Calculated properties

[vdW-DF2] Ti6Pb2O(10-10) (space group P-3m1, no. 164), 10.3 Å thick: work function = 4.33 eV
[DFT-PBEsol] Cr4Fe(010) (space group C2/m, no. 12), 8.0 Å thick: work function = 5.03 eV
[HSEsol] Mo3VSe7Te (space group Cm, no. 8), 2D sheet, 2-layer slab (remark: doubtful): work function = 5.79 eV
[DFT-HSE06] Pt4Ni(110) (space group I4/m, no. 87), 12.9 Å thick (remark: doubtful): work function = 5.14 eV
[HSEsol] Au3InGaSb(001) (space group P21/m, no. 11), 8.1 Å thick (remark: doubtful: the k-mesh, or the interpolation on it, may be too coarse): work function = 4.37 eV
[DFT-r2SCAN] Ba4SrZn5(110) (space group P4/mmm, no. 123), 5.6 Å thick: work function = 2.44 eV
[DFT-PBEsol] NpIrSn(10-10) (space group P-62m, no. 189), 19.0 Å thick: work function = 3.38 eV
[DFT-r2SCAN] Mg3La2Zn3(11-20) (space group R3m, no. 160), 10.0 Å thick: work function = 3.39 eV
[DFT-PBEsol] LaYGeSe(11-20) (space group R3m, no. 160), 6.3 Å thick: work function = 3.31 eV
[DFT-r2SCAN] Mg8Ag6Sn (space group R-3), (0001) surface, 11.2 Å film: work function = 3.35 eV
[DFT-PBEsol] ScTi2N3(010) (space group Immm, no. 71), 8.6 Å thick: work function = 2.65 eV
[DFT-r2SCAN] TiNiGeSi(100) (space group Pmn21, no. 31), 3.8 Å thick: work function = 4.63 eV
[r2SCAN+rVV10] Ni3Cu (space group P4/mmm), (110) surface, 3.5 Å film: work function = 4.99 eV
[DFT-HSE06] Zr6AuAg (space group I4/mmm), (100) surface, 11.2 Å film: work function = 3.82 eV
[DFT-PBEsol] PdPt2NiGe2(11-20) (space group P3m1, no. 156), 8.0 Å thick: work function = 4.96 eV
[HSE12] LaAu3Al3(100) (space group Pmmn, no. 59), 8.8 Å thick: work function = 4.04 eV